Calculated properties

Within r2SCAN, interstitial H at the metastable form of the coincidence interface of Al-terminated θ-CuAl2(001) with Ta-terminated WC-type TaN(0001) (lowest-energy site, one solute atom per 1.08 nm², 3:15 surface unit cell match, twist angle 15°, TaN strain 0.1% and -3.7%) (remark: an idealized interface, with no sites tried inside the TaN; the clean interface may be only metastable) is found to have a r_min(H–Ta) measured from the solute of 1.93 angstrom, a r_min(H–Al) measured from the solute of 2.16 angstrom, a r_min(H–Cu) measured from the solute of 2.41 angstrom and a Voronoi atomic volume of segregated H of 9.1 Å3.
Within r2SCAN, H in an interstice of the coincidence-type interphase boundary between (110)-oriented tetragonal WSi2 and (0001)-oriented, Ta-terminated WC-type TaN (lowest-energy site, one solute atom per 0.71 nm², 4:9 surface unit cell match, twist angle 0.2°, TaN strain 3.1% and 2.3%) (remark: an idealized interface, with no sites tried inside the TaN) is found to have a r_min(H–Ta) measured from the solute of 1.84 angstrom, a r_min(H–Si) measured from the solute of 2.30 angstrom, a r_min(H–N) measured from the solute of 2.49 angstrom, a QTAIM charge of the H solute of -0.59 e and a Voronoi atomic volume of segregated H of 9.5 Å3.